DFT results

With MACE-MPA-0 (machine-learned potential), we obtain for Sc2Pd3In2 (R-3m) a bulk elastic modulus of 86 GPa.
Calculations on TiNb3CN3 (Pm-3m) with HSE06 yield a bulk elastic modulus of 333 GPa.
With MACE-MPA-0 (machine-learned potential), we obtain for NaZr2AsTe2 (R-3m) a bulk elastic modulus of 46 GPa.
Calculations on Sr2In2O2Te3 (C2/m) with PBEsol yield a bulk elastic modulus of 40 GPa.
Calculations on Ag3VSe4 (P-43m) with PET-OMat-S (machine-learned potential) yield a bulk elastic modulus of 19 GPa.
With PET-OMat-S (machine-learned potential), we obtain for Ga3SbTe2 (P-3m1) a bulk elastic modulus of 49 GPa.
With r2SCAN, we obtain for CrFe5Pd4 (Cmmm) (remark: doubtful) a bulk elastic modulus of 147 GPa.
With HSEsol, we obtain for CaGa3 (Pm-3m) a bulk elastic modulus of 53 GPa.
Calculations on Hf4RhZn (P4/mmm) with PBEsol yield a bulk elastic modulus of 136 GPa.
Calculations on Y4NS3 (Cmmm) with MACE-MPA-0 (machine-learned potential) yield a bulk elastic modulus of 99 GPa.
With PET-OMat-S+D3(BJ) (machine-learned potential), we obtain for Be3HgZn2Te6 (P3m1) a bulk elastic modulus of 50 GPa.
Calculations on MnAu7 (I4/mmm) with MACE-MPA-0 (machine-learned potential) (remark: doubtful) yield a bulk elastic modulus of 127 GPa.
With rVV10, we obtain for BiInSb2Te6 (Cm) a bulk elastic modulus of 34 GPa.
Calculations on Sr2ZnAsBi (P2_1/m) with PBEsol yield a bulk elastic modulus of 31 GPa.
With PBEsol, we obtain for V2Zn5Fe (C222) (remark: doubtful: it relaxed to a cell whose proportions differ from the given one's by over 8%) a bulk elastic modulus of 129 GPa.
With PET-MAD-S 1.6 (machine-learned potential), we obtain for FrYO2 (P6_3/mmc) a bulk elastic modulus of 92 GPa.